1. hexagonal delafossite copper scandium oxide: DFT (PBE) effective mass of electrons 1.01 m0
2. Sn$_{2}$Ge$_{2}$SeTe$_{3}$, 2D slab, +0.8% equibiaxial in-plane strain: DFT-LDA (remark: doubtful: the gap is so narrow that the bands may be inverted) effective mass of electrons 0.30 m0
3. AlGa$_{3}$As$_{4}$ (P3m1): PBEsol+D3 effective mass of electrons 0.06 m0
4. Zn6SeTe5 (P3m1), +1% uniaxial strain along [1-100]: vdW-DF-cx effective mass of electrons 0.12 m0
5. SnGeSi2O8 (Cmm2), -3% biaxial strain in the (001) plane, other dimensions held: DFT (PBEsol) effective mass of electrons 0.36 m0
6. B6P5N (Cm), +3% shear strain between [100] and [010]: GFN1-xTB (tight binding) effective mass of electrons 0.72 m0
7. In2GaAlN4 (Cm, No. 8): LAK effective mass of electrons 0.16 m0
8. La3Ti2N3O4 (I-4m2), -1.5% uniaxial strain along [001], other dimensions held: DFT (PBEsol) effective mass of electrons 0.42 m0
9. SrLaGaO4 (I4mm), +0.5% biaxial strain in the (110) plane: WC effective mass of electrons 0.70 m0
10. chromium(II) iodide (CrI$_{2}$) (P2$_{1}$), -1% strain applied along the [100] axis: PBE+D3(BJ) (remark: doubtful: the gap is so narrow that the bands may be inverted) effective mass of electrons 0.87 m0
11. Zn$_{2}$CdMgTe$_{4}$ (Pm): GLLB-SC effective mass of electrons 0.12 m0
12. Rb$_{2}$Cs$_{3}$Br$_{2}$I$_{3}$ (I4/mmm), +2.4% [001] uniaxial strain, lateral dimensions fixed: DFT (PBE) effective mass of electrons 0.35 m0